Calculated properties

We ran HSE06 on r²SCAN geometries on an O atom (bonded to 3 Ga; 2.83 Å from the defect) at an O vacancy with one H 4.0 Å away (charge -1; as H on metal; the missing O was bonded to 1 Ga and 2 Zn; the metals nearest to the vacant site are Zn at 1.4 Å, Zn at 1.7 Å, Ga at 2.1 Å, Ga at 3.1 Å and Zn at 3.2 Å) in amorphous Ga-Zn oxide (Ga:Zn = 1:2) (remark: such values missed their lab check; a learned potential made the glass; metals trap two of the electrons, and in HSE06 such forms are almost never as stable as charge +1) and found that its ¹⁷O quadrupole coupling constant (C_Q) is 5.87 MHz.